Computed values

[optB86b-vdW on r2SCAN geometries] RuAl (Pm-3m), dissolved Cu, chemical-potential range limited by precipitation of the pure elements or by vacancies forming spontaneously, without other compounds as competing phases (remark: the same calculation in r2SCAN missed its lab check; this route is in doubt): Q (V_Ru mechanism, equilibrium, Ru-rich, from the most stable site) = 3.82 eV, activation energy for Al-vacancy-mediated diffusion at equilibrium under Ru-rich conditions, referenced to the most stable site = 6.08 eV, activation energy for Ru-vacancy-mediated diffusion at equilibrium under Al-rich conditions, referenced to the most stable site = 2.56 eV, Q (V_Al mechanism, equilibrium, Al-rich, from the most stable site) = 9.85 eV